Computed values

tetragonal Fr2CuO2 [No. 139] by r2SCAN+rVV10 => Cu local moment 0.38 Bohr magnetons, O local moment 0.29 Bohr magnetons
EuCmO4 [R-3m] by r2SCAN => Eu local moment 5.93 Bohr magnetons, Cm local moment m_Cm 5.55 Bohr magnetons